Within r²SCAN on HSE06 geometries, the complex formed by an O vacancy and Al at the La position in hexagonal La2O3 (charge -2, spin 1, on the O site with 4 La at a mean 2.39 Å, about C1 symmetry, nucleus: Al with 3 O at 1.83 to 1.86 Å, part of the defect, 3.91 Å from the atom with the most spin) (remark: the ground state is unsure; probably depends on the cell's size; the isotropic part lacks core polarization) is found to have an isotropic ²⁷Al HFCC of 2.38 MHz and a ²⁷Al anisotropic hyperfine constant b (A∥ = a + 2b) of -0.26 MHz. Within r2SCAN meta-GGA, a Zn atom (neighbours O at 1.83, 1.85 and 1.88 Å; nearest metal Zn at 2.79 Å; 2.27 Å from the defect) at an O vacancy (charge +2; the missing O was bonded to 2 In and 2 Zn; nearest metals Zn at 2.3 Å, Zn at 2.4 Å, In at 2.5 Å, In at 2.6 Å and Zn at 2.9 Å) in amorphous In-Zn oxide (In:Zn = 1:3) (remark: such values missed their lab check; a learned potential made the glass) is found to have a zinc-67 quadrupolar coupling C_Q of 63.2 MHz and a quadrupolar asymmetry parameter η_Q of 0.17.